Calculated properties

We ran PBEsol on trigonal InGa$_{2}$N$_{3}$ (indium gallium nitride) (P3m1, no. 156) (ε_[1-100] = +2.4%, uniaxial) and found that its m$_{h}$* (harmonic average over directions) is 0.176 mₑ, its elastic strain energy is 4.809 meV atom⁻¹ and its longitudinal stress in uniaxial tension (+) or compression (−) is 5.128 GPa.
We ran EAM (force field) on orthorhombic Co-Ni-Ag compound Co$_{2}$NiAg (Pmm2, no. 25) and found that its bulk modulus B$_{0}$ is 143 GPa.
When orthorhombic Ca$_{4}$PSbO (Amm2, no. 38) (Amm2 site ordering, fraction of unlike pairs = 67%) is calculated with MACE-MPA-0 (machine-learned potential), the V/N is 24.3 A^3/atom.
We ran TPSS on monoclinic InGa$_{4}$AlSb$_{6}$ (indium gallium aluminum antimonide) (Cm, no. 8) (remark: doubtful: the gap is so narrow that the bands may be crossed or inverted) and found that its computed direct band gap is 0.043 eV.
We ran LDA on an ultrathin sheet of SnPtSe$_{4}$ (tin platinum selenide) (-2% in-plane biaxial strain) and found that its valence band maximum below the vacuum level is 5.48 eV.
We ran AM05 on trigonal HfZrN$_{2}$ (hafnium zirconium nitride) (P3m1, no. 156) and found that its V/N is 11.5 A^3/atom.
When trigonal Ni-Co-Pt compound Ni$_{2}$Co$_{5}$Pt$_{3}$ (P3m1, no. 156) is calculated with PET-OMat-S (machine-learned potential), the V/N is 12.6 A^3/atom.
When trigonal MgZnO$_{2}$ (magnesium zinc oxide) (P3m1, no. 156) (ε_[11-20] = -2.25%, uniaxial) is calculated with PBE0@PBE, the computed bandgap energy is 3.80 eV. In the lab, Mg0.5Zn0.5O (alloy) shows a band gap of 4.5 eV (film, metastable solid solution).
When 3R-silver aluminate (-3.6% strain along the [0001] axis, no transverse cell relaxation) is calculated with PBEsol, the average nearest-neighbour interatomic distance is 1.930 angstrom, the shortest Al nearest-neighbour distance is 1.900 angstrom and the largest Al–ligand distance in the first coordination shell is 1.900 angstrom.
We ran PBEsol on orthorhombic SrCaZr$_{2}$O$_{6}$ (strontium calcium zirconium oxide) (Cmmm, no. 65) and found that its V/N is 13.4 A^3/atom.
We ran HSE06@PBE on rocksalt strontium oxide and found that its computed direct band gap is 5.113 eV. Experimentally, it has a smallest direct gap of 5.79 eV (NaCl structure, 2 K, at X).
We ran PET-OMat-S (machine-learned potential) on trigonal Cd$_{4}$Zn$_{4}$S$_{7}$Se (P3m1, no. 156) and found that its elastic stiffness constant C$_{44}$ is 19.79 GPa.
When Al2Se3 (P-3m1) (+0.8% uniaxial strain along [1-100]) is calculated with PBE+D3(BJ), the computed bandgap energy is 0.28 eV. In the lab, unstrained Al2Se3 (wurtzite, P63mc) shows a band gap of 3.1 eV (298 K).
We ran PBE on orthorhombic Ta$_{2}$S$_{5}$ (tantalum sulfide) (Pbam, no. 55) (remark: doubtful) and found that its m$_{h}$* (harmonic average over directions) is 0.672 mₑ.
We ran PBEsol on trigonal ScCu$_{2}$GaO$_{4}$ (scandium copper gallium oxide) (P-3m1, no. 164) (remark: doubtful) and found that its m$_{h}$* (harmonic average over directions) is 1.041 mₑ.
When orthorhombic PbSnSTe (Pmm2, no. 25) is calculated with PBEsol, the heat of formation is -0.35 eV/atom.